Calculated properties

* Ba2AuAl2 (R-3m): r2SCAN+SOC (remark: doubtful) density of states N(E) averaged over approximately EF ± 0.2 eV 0.896 states/eV per atom
* GaSrB2O6 (R-3, no. 148), ε_biax = +0.5% in the (0001) plane: hybrid DFT (HSE06) density of states N(E) averaged over approximately EF ± 0.2 eV 0.575 states/eV per atom, strain energy 0.437 meV atom⁻¹, avg. in-plane stress (+ = tension) 1.054 GPa